DFT results

We ran HSE06 on a K2RuBr6(001) slab (C2/m) (11.8 Å film) and found that its calculated band gap is 1.6 eV.
When the (100) surface of YCo2Ge2 (I4/mmm) (7.8 Å film) is calculated with vdW-DF3-opt1, the calculated band gap is 0.0 eV.
When a La5NS4(010) slab (R-3m) (7.9 Å film) is calculated with HSE06, the calculated band gap is 0.0 eV.
We ran HSE12 on a HgGeSe(110) slab (Pmn2_1) (13.3 Å film) and found that its calculated band gap is 0.5 eV.
When a Co3Pd(100) slab (I4/mmm) (7.2 Å film) is calculated with HSE06, the calculated band gap is 0.0 eV.
When a TiCoNi2Si2(001) slab (P2_1/m) (13.9 Å film) is calculated with HISS, the calculated band gap is 0.0 eV.
We ran HISS on a CrFe2Pd8(001) slab (C2/m) (11.6 Å film) (remark: not the ground state) and found that its calculated band gap is 0.0 eV.
We ran HSE12 on a (100) film of ScPd5Ag2 (about 8 Å thick ({110} on the underlying tetragonal axes), with Zn for the outermost Ag) and found that its calculated band gap is 0.0 eV.
We ran HSE06 on a LaY4Al2(11-20) slab (R-3m) (8.0 Å film) and found that its calculated band gap is 0.0 eV.
We ran BEEF-vdW on CaMg3Zn (P21/m) and found that its calculated band gap is 0.0 eV.
We ran HSE06 on Cd3Hg5Be2S2Te8 (Pm) and found that its calculated band gap is 0.5 eV.
When Cs2NaAs (P6_3/mmc) is calculated with HSEsol, the calculated band gap is 0.7 eV.
When a Hf3P(110) slab (I-4) (15.0 Å film) is calculated with HSE06, the calculated band gap is 0.0 eV.
When MgSi2O5 (Cmcm) is calculated with MS0, the calculated band gap is 5.1 eV.
When Fr2NaAlCl6 (Fm-3m) is calculated with r²SCAN+rVV10, the calculated band gap is 4.7 eV.
When a (001) film of LaAu (about 9 Å thick) is calculated with HSE06, the calculated band gap is 0.0 eV.
When As4SeS3Br4 (Cm) is calculated with HSE06+D3, the calculated band gap is 2.1 eV.
When a HfV3In2C2(11-20) slab (P3m1) (4.6 Å film) is calculated with HSE06, the calculated band gap is 0.0 eV.
When a BaZnAlSi2(100) slab (I-4m2) (4.4 Å film) is calculated with HSE06, the calculated band gap is 0.0 eV.
We ran rev-vdW-DF2 on a sheet of Pd5SnTe2 (I4/mmm) (2 layers) and found that its calculated band gap is 0.0 eV.
We ran HSE12s on a Cd3Zn2S5(100) slab (Imm2) (7.9 Å film) and found that its calculated band gap is 3.0 eV.
When Ti2PdSiGe (Pmc2_1) is calculated with optB88-vdW, the calculated band gap is 0.0 eV.
When PdSi3P2 (P1) is calculated with HISS, the calculated band gap is 0.6 eV.
When the (11-20) surface of RuTlF6 (R-3m) (15.5 Å film) is calculated with HSE06, the calculated band gap is 3.1 eV.
When a TiNiAl2(110) slab (P4/mmm) (8.0 Å film) is calculated with HSE06, the calculated band gap is 0.0 eV.
When the (10-10) surface of Sc3As2S (P-3m1) (16.3 Å film) is calculated with HSE06, the calculated band gap is 0.0 eV.
When a sheet of TaNi2Te3 (P2_1/m) (2 layers) is calculated with HISS, the calculated band gap is 0.0 eV.
We ran HSE06+D3 on ZnS2C2O6F6 (R-3) and found that its calculated band gap is 8.2 eV.
We ran rVV10 on a sheet of ScBiSb2Se6 (Cm) (1 layer) and found that its calculated band gap is 0.9 eV.
We ran HSE06 on a Hf4GeC2P(11-20) slab (P-6m2) (8.3 Å film) and found that its calculated band gap is 0.0 eV.
We ran r²SCAN+rVV10 on a Hf2CrN3(001) slab (I4/mmm) (19.7 Å film) and found that its calculated band gap is 0.0 eV.
We ran PBEsol on the (11-20) surface of HgP2 (P63/mmc) (9.9 Å film) and found that its calculated band gap is 0.0 eV.